Simulation summary

Fe4NiO8 in C2/m, #12 was studied in r2SCAN+U, where its E_f equals -1.36 eV/atom.

Zr3Hf2N6 in C2/m, #12 was studied in r2SCAN, where its volume equals 12.7 Å3/atom.